When an In atom (with a share of the trapped electrons; neighbours O at 2.18, 2.18, 2.27 and 2.27 Å; H at 2.28 Å; nearest metal Zn at 2.86 Å; 1.87 Å from the defect) at an O vacancy holding one H (charge -1; as H on metal; the missing O was bonded to 1 In, 1 Ga and 1 Zn; nearest metals In at 1.9 Å, Ga at 2.1 Å, Zn at 2.1 Å, Ga at 2.8 Å and Ga at 3.2 Å) in non-crystalline InGaZnO₄ is calculated with r2SCAN ΔSCF (remark: not checked against measurements; a learned potential made the glass; it may ionize in a larger cell; metals trap two of the electrons, and in HSE06 such forms are almost never as stable as charge +1; without the cell's charged background, about 0.2 eV higher per unit of positive charge), the In 3d XPS binding energy shift vs. the mean over In atoms in the defect-free film is -1.00 eV.
We ran PBEsol ΔSCF on r2SCAN geometries on the complex formed by C at the O position and an interstitial H atom in low quartz (SiO₂) (charge -1, atom: O with 2 Si at 1.59 to 1.66 Å, 2.9 Å from the defect) (remark: such values missed their lab check) and found that its O 1s core-level shift relative to the perfect crystal is -1.56 eV.